crystal	symmetry	functional	result
InRhU	P-62m, No. 189	DFT-r2SCAN	plasma energy 1.48 eV; root-mean-square Fermi velocity 1.31 ×10⁵ m/s; figure of merit ρ0λ 33.4 ×10⁻¹⁶ Ω m²; lowest free-carrier plasma energy 1.37 eV; maximum plasma energy ħω_p 1.67 eV; ρλ product along the best axis 28.7 ×10⁻¹⁶ Ω m²
Cr2WTa	Fm-3m, No. 225	DFT-r2SCAN	cell volume per atom 14.1 Å3/atom